First-principles data

Compound, Symmetry, Case, Method, Remark, Result
Fe6GaSb, "P-6m2, #187", spin polarization neglected, r²SCAN, -, DOS near EF (about ±0.2 eV) 2.525 states/eV per atom
AuPdSn8, "C222, #21", "biaxial ε∥ = +1.5%, (001) plane", LAK, -, DOS near EF (about ±0.2 eV) 0.390 states/eV per atom
Ba2O6TaTi, "P4/mmm, #123", -, PBE, -, DOS near EF (about ±0.2 eV) 0.239 states/eV per atom
O6RuSr2Zr, "I4/m, #87", "biaxial ε∥ = +1.5%, (001) plane", PBEsol, -, DOS near EF (about ±0.2 eV) 0.272 states/eV per atom; spin polarisation near the Fermi level -95.49 %; maximum atom-resolved spin moment 1.057 μ_B; energy relative to the unstrained structure 5.608 meV atom⁻¹; avg. in-plane stress (+ = tension) 4.785 GPa
Na2Zn, I4/mcm, on the lattice of Na2Au, revPBE, doubtful, DOS near EF (about ±0.2 eV) 0.402 states/eV per atom
CdRuP2, R3m, -, MS2, "doubtful: the average over energy may be far from the value at the Fermi level itself, and can even change the other way", DOS near EF (about ±0.2 eV) 0.788 states/eV per atom
MoRu, "R-3m, #166", -, rSCAN, -, DOS near EF (about ±0.2 eV) 0.988 states/eV per atom; average vF 5.601 10⁵ m/s
Nb4AsP3, C2, -, r²SCAN, doubtful, DOS near EF (about ±0.2 eV) 0.097 states/eV per atom
Co4CrFeGe2, "R-3m, #166", "biaxial ε∥ = +1%, (0001) plane", PBEsol, "doubtful: the average over energy may be far from the value at the Fermi level itself, and can even change the other way", DOS near EF (about ±0.2 eV) 0.504 states/eV per atom; spin polarisation near the Fermi level 32.71 %
CMoNTi, "P3m1, #156", +1% strain applied along the [1-100] axis, AM05, -, DOS near EF (about ±0.2 eV) 0.360 states/eV per atom; energy relative to the unstrained structure 1.527 meV atom⁻¹; stress along the uniaxial loading direction (positive for tension) 4.729 GPa
MnP-type zirconium monotelluride, -, -0.5% strain applied along the [100] axis, PBE, -, DOS near EF (about ±0.2 eV) 0.417 states/eV per atom; energy relative to the unstrained structure 0.179 meV atom⁻¹; stress along the uniaxial loading direction (positive for tension) -0.325 GPa
L10 NiPt, P4/mmm, -, AM05, -, DOS near EF (about ±0.2 eV) 1.696 states/eV per atom; average vF 3.037 10⁵ m/s; spin polarisation near the Fermi level -38.14 %; ΔE relative to the CuPt-type structure -44.75 meV atom⁻¹